| formula | space group | case | method | remark | change in net magnetic moment per vacancy [μB] |
|---|---|---|---|---|---|
| monoclinic ScHf5N3 | C2/m | neutral N monovacancy | r2SCAN meta-GGA | - | 0.00 |
| CuInSiTe4 | I-4 | neutral Cu vacancy | r2SCAN+rVV10 | - | 0.00 |
| orthorhombic Sr3Hf2O7 | Ccce | neutral O monovacancy | r2SCAN meta-GGA | - | 0.00 |
| G-phase Hf6Co7Al16 | - | neutral Co monovacancy | r2SCAN meta-GGA | - | -0.05 |
| orthorhombic Mg5Au2Cd4 | Pbam | neutral Mg monovacancy | r2SCAN meta-GGA | - | 0.00 |
| tetragonal Cu2MgGeTe4 | I-42m | neutral Cu monovacancy | r2SCAN+rVV10 | - | 0.00 |
| tetragonal Cd5In2Te8 | I-4m2 | neutral Te monovacancy | r2SCAN+rVV10 | - | 0.00 |
| HgIn2Te | R-3m | neutral Hg vacancy | r2SCAN+rVV10 | - | 0.00 |
| Mg2Ni2Ta2O9 | P-3c1 | neutral O vacancy | r2SCAN+U | - | 0.00 |
| HoOs2 | P63/mmc | neutral Os vacancy | r2SCAN meta-GGA | 4f moments left out | 0.00 |
| orthorhombic Sc4GeTe3 | Cmmm | neutral Te monovacancy | r2SCAN meta-GGA | - | 0.00 |
| hexagonal Bi3OSe3 | P6_3/m | neutral Bi monovacancy | r2SCAN+rVV10 | - | 0.00 |
| trigonal Sc2HfN3 | P-3m1 | neutral N monovacancy | r2SCAN meta-GGA | - | 0.00 |
| tetragonal Cu2BeSnTe4 | I-4 | neutral Cu monovacancy | r2SCAN meta-GGA | - | 0.00 |
| InNbO4 | P2/c | neutral In vacancy | r2SCAN+rVV10 | - | 1 |
| orthorhombic Hf2TiO6 | Pbcn | neutral Hf monovacancy | r2SCAN meta-GGA | - | 0.00 |
| orthorhombic Y4Pt3Si | Pmm2 | neutral Y monovacancy | r2SCAN meta-GGA | - | 0.00 |
| Mg2PN3 | Cmc21 | neutral N vacancy | r2SCAN meta-GGA | - | 1 |
| orthorhombic CaPtGe | Pnma | neutral Ca monovacancy | r2SCAN meta-GGA | - | 0.00 |
| orthorhombic MgFeGaO4 | Imma | neutral O monovacancy | r2SCAN+U | - | 2 |
| orthorhombic CaZnO2 | Pnma | neutral Zn monovacancy | r2SCAN+rVV10 | - | 1.5 |
| hexagonal SrBe3O4 | P-62c | neutral O monovacancy | r2SCAN meta-GGA | - | 0.00 |
| trigonal BiGeTe3 | P-31m | neutral Ge monovacancy | r2SCAN+rVV10 | - | 0.00 |
| layered Li2MnO3 | - | neutral Li monovacancy | r2SCAN meta-GGA | - | 0.85 |